First-principles data

hydroxylated hexagonal La2O3(0001), with 10.0 OH per nm², surface O atom (bonded to 2 La, and to Zr of the adsorbate; 0.2 Å below the adsorbate-free surface's top heavy atom) beside the adsorbed product of the step O-Zr(NMe2)3* + H2O → O-Zr(NMe2)2(OH)* + HNMe2 (earlier: Zr(NMe2)4 binds at O-H and loses NMe2 as HNMe2), coverage 0.83 per nm² by r2SCAN ΔSCF on r2SCAN+rVV10 geometries (remark: its lab check passed, but had no case like this; one of several forms of this termination; the surface is metastable, as it has a lower form; the substrate's O line converged slowly; the product may have lower forms) → ΔBE_initial(O 1s) vs. substrate peak 0.09 eV
hydroxyl-covered β-Ga₂O₃(010) slab with 5.8 terminal and 5.8 bridging OH per nm² of surface, O atom (in C4H10GaO3; bonded to C and O) of the adsorbed product of the step O-GaEt2* + O3 → O-GaEt(CH2CH2-OOOH)* (earlier: GaEt3 binds at O-H and loses Et as C2H6), coverage 0.73 × 10¹⁴ cm⁻² by r2SCAN ΔSCF on r2SCAN+rVV10 geometries (remark: its lab check passed, but had no case like this; the product may have lower forms) → ΔBE_initial(O 1s) vs. substrate peak 2.41 eV
α-cristobalite SiO₂(101) surface with 4.9 single silanol groups per nm², surface O atom (bonded to Si, and to Sb of the adsorbate; 0.4 Å below the adsorbate-free surface's top heavy atom) beside the adsorbed product of the step O-SbCl2* + Se(SiMe3)2 → O-SbCl(Se(SiMe3))* + SiMe3Cl (earlier: SbCl3 binds at O-H and loses Cl as HCl), coverage 0.61 × 10¹⁴ cm⁻² by r2SCAN ΔSCF on r2SCAN+rVV10 geometries (remark: its lab check passed, but had no case like this; the product may have lower forms) → ΔBE_initial(O 1s) vs. substrate peak -0.33 eV
bare (100) face of MgO, surface O atom (bonded to 4 Mg, and to Mo of the adsorbate; 0.5 Å above the adsorbate-free surface's top heavy atom) beside intact adsorbed MoF6, coverage 0.71 × 10¹⁴ cm⁻² by r2SCAN ΔSCF on r2SCAN+rVV10 geometries (remark: its lab check passed, but had no case like this; a bond of the surface opens) → ΔBE_initial(O 1s) vs. substrate peak 2.29 eV
pristine Si₀.₅Ge₀.₅(100) with buckled dimers in a p(2×2) arrangement, O atom (bonded to O, and to Si of the surface) of intact adsorbed O3, coverage 0.82 × 10¹⁴ cm⁻² by r2SCAN ΔSCF on r2SCAN+rVV10 geometries (remark: not checked against measurements; one random arrangement of the alloy; at best metastable, as a reacted form is lower) → O 1s initial-state shift vs O bound to O in gaseous O₃ -1.89 eV
pristine monoclinic HfO₂(1̄11), O atom (in C11H10Co2O5; bonded to C, and to Hf of the surface; one of 2 alike) of the adsorbed product of the step CCTBA → CO* + C11H10Co2O5* (CCTBA dissociates at its Co-C bond), coverage 0.76 × 10¹⁴ cm⁻² by r2SCAN ΔSCF on r2SCAN+rVV10 geometries (remark: its lab check passed, but had no case like this; the product may have lower forms) → ΔBE_initial(O 1s) vs. substrate peak 2.98 eV
hydroxylated anatase TiO2(001), with 4.7 terminal OH per nm², O atom (bonded to C, and to Ti of the surface) of intact adsorbed MeCHO, coverage 0.78 per nm² by r2SCAN ΔSCF on r2SCAN+rVV10 geometries (remark: not checked against measurements; the real surface's full reconstruction is left out; at best metastable, as a reacted form is lower) → initial-state part of the O 1s shift (relative to O bonded to C in gaseous MeCHO) 1.79 eV
bare (111) surface of cubic bixbyite Y₂O₃, O atom (bonded to Mo) of intact adsorbed MoO2Cl2, coverage 0.52 × 10¹⁴ cm⁻² by r2SCAN ΔSCF on r2SCAN+rVV10 geometries (remark: its lab check passed, but had no case like this; partly dissociated, with a bond stretched by over 18%; at best metastable, as a reacted form is lower) → ΔBE_initial(O 1s) vs. substrate peak 2.52 eV
amorphous Si2N2O with 1.7 NH2, 3.4 OH and 3.4 NH per nm², O atom (in HO2; bonded to O, and to Si of the surface) of the adsorbed product of the step NH2* + H2O2 → OOH* + NH3, coverage 0.85 per nm² by r2SCAN ΔSCF on r2SCAN+rVV10 geometries (remark: its lab check passed, but had no case like this; one small patch, and a learned potential made the glass; the surface is metastable, as it has a lower form; the product may have lower forms) → ΔBE_initial(O 1s) vs. substrate peak 1.46 eV
SiO2 on Si0.75Ge0.25(110) strained to Si, O atom (bonded to 2 Si at 1.62 to 1.66 Å with an angle of 142°; 3.3 Å from the defect's centre; 0.9 Å into the amorphous SiO2 from the interface) at a Si dangling bond (backed by three Si, a centre of the Pb family) (charge 0; spin moment 1 μB; 0.8 Å into the Si0.75Ge0.25 from the interface) in a stack by PBEsol ΔSCF on HSE06 geometries (remark: atoms' shifts narrowly missed their lab check; one small model of the interface) → O 1s initial-state shift with respect to the average binding energy in the interior of the amorphous SiO₂ without the defect 0.09 eV, screening contribution to the O 1s binding-energy shift with respect to the average inside the a-SiO₂ without the defect -1.03 eV
bare (110) face of GaAs, O atom (bonded to Ru, and to As and Ga of the surface) of intact adsorbed RuO4, coverage 0.74 × 10¹⁴ cm⁻² by r2SCAN ΔSCF on r2SCAN+rVV10 geometries (remark: not checked against measurements; partly dissociated, with a bond stretched by over 18%; a bond of the surface opens) → initial-state component of the O 1s binding energy shift with respect to O bound to Ru in gaseous RuO₄ -1.13 eV
bare (111) face of Cu₂O, O atom (in C5HF6O2; bonded to C, and to Cu of the surface; one of 2 alike) of reacted hexafluoroacetylacetone (enol) (split into C5HF6O2 (on Cu) and H (on O)), coverage 0.81 × 10¹⁴ cm⁻² by r2SCAN ΔSCF on r2SCAN+rVV10 geometries (remark: not checked against measurements; another termination may be more stable; the surface is metastable, as it has a lower form; includes a rearrangement of the slab; other products may be lower) → initial-state part of the O 1s shift (relative to O bonded to C in gaseous Hhfac) 0.53 eV